| compound | symmetry | method | result |
|---|---|---|---|
| monoclinic BiMgO5P | P2_1/c | r²SCAN | average Bader volume of Bi 19.1 Å³; average Bader volume of Mg 4.7 Å³; average Bader volume of P 2.8 Å³; average Bader volume of O 14.9 Å³ |
| tetragonal Ge2Os2Th | I4/mmm | r²SCAN | average Bader volume of Th 21.3 Å³; average Bader volume of Os 20.1 Å³; average Bader volume of Ge 15.2 Å³ |
| orthorhombic Al3Hf2Sc3 | Immm | r²SCAN | average Bader volume of Sc 12.8 Å³; average Bader volume of Hf 22.3 Å³; average Bader volume of Al 26.2 Å³ |
| orthorhombic AuIrZn2 | Cmmm | r²SCAN | average Bader volume of Ir 18.9 Å³; average Bader volume of Au 18.1 Å³; average Bader volume of Zn 10.3 Å³ |